crystal	symmetry	functional	plasma energy ħω_p [eV]	rms Fermi velocity ⟨v_F²⟩^(1/2) [×10⁵ m/s]	ρλ [×10⁻¹⁶ Ω m²]	min. plasma freq. [eV]	maximum plasma frequency [eV]	resistivity scaling figure of merit ρλ for the best axis [×10⁻¹⁶ Ω m²]
MnRh3Pt	P21/m	r2SCAN	2.97	2.09	12.8	2.53	3.49	9.48
rhombohedral tantalum vanadium antimonide (Ta3V3Sb2)	No. 155	r2SCAN	1.86	2.35	35.4	1.83	1.93	32.9